{"compound": "PbMnWO6", "space_group": "P312", "system": "spins 90° spiral", "method": "LDA+U", "largest local magnetic moment (spin contribution) [Bohr magnetons]": 2.665, "ΔE vs. the calculation with initially parallel spins [meV per Mn atom]": 0.557}
{"compound": "ordered Zr0.5Ti0.5SnSe", "space_group": "#99", "system": "3 GPa", "method": "r2SCAN meta-GGA", "calculated Eg [eV]": 0.0}
{"compound": "TiCo2Al2", "space_group": "#160", "system": "ε_[0001] = -1%, uniaxial", "method": "EAM (force field)", "remark": "doubtful: it relaxed to a cell whose proportions differ from the given one's by over 8%", "energy difference ΔE with respect to the unstrained lattice [meV atom⁻¹]": 0.704, "uniaxial tensile stress (negative in compression) [GPa]": -1.529}
{"compound": "Zn7BeSe7Te", "space_group": "#156", "method": "GGA-PBEsol", "heat of formation [eV atom⁻¹]": -0.6}